Calculated properties

Nb$_{2}$VSnO$_{8}$ in #44 by LDA → net magnetic moment μ 0.19 Bohr magnetons per atom
Mg$_{5}$ZnS$_{2}$Se$_{3}$Te in #6 by MACE-MPA-0 (machine-learned potential) → G$_{H}$ 17.46 GPa, Hill-averaged Young's modulus 46.67 GPa, largest normal-mode wavenumber at the simulation cell's Brillouin-zone center 330.3 cm-1, mixing enthalpy with respect to Pm Zn$_{6}$S$_{2}$Se$_{3}$Te and Pm Mg$_{6}$S$_{2}$Se$_{3}$Te 15.21 meV/atom, Poisson's ratio (Hill) 0.336, longitudinal sound velocity v$_{l}$ (polycrystalline) 4.685 km s⁻¹